formula  case  theory  remark  result
amorphous-phase Ga2O3  one Ne atom, at one cell's bottleneck, in a ring of 4 Ga and 4 O atoms, centred 2.03 Å from the nearest atom of the undisturbed glass, closest contact Ne to O 2.20 Å, at the transition state  r2SCAN+rVV10  a learned potential made the glass  neon partial charge from Bader analysis -0.06 e; maximum host-atom displacement 0.33 Å; host strain energy 0.59 eV
amorphous-phase InGaZnO4  one Ne atom, at one cell's bottleneck, in a ring of 2 Ga, 2 In, 1 Zn and 5 O atoms, centred 1.79 Å from the nearest atom of the undisturbed glass, closest contact Ne to O 2.31 Å, at the transition state  r2SCAN+rVV10  a learned potential made the glass; bonds of the glass change  neon partial charge from Bader analysis -0.07 e; maximum host-atom displacement 1.75 Å; host strain energy 0.94 eV; host distortion energy retained after the gas is removed 0.45 eV